Computed values

DFT-r2SCAN gives an interstitial N2 molecule in amorphous In-Ga-Zn oxide (In:Ga:Zn = 2:1:2) (remark: a learned potential made the glass; not checked against measurements; a lower hop is often missed; one hop doesn't show how mobile it is) a standard deviation across sites next to voids of the minimum single-jump diffusion barrier of N₂ (q = 0) of 0.59 eV.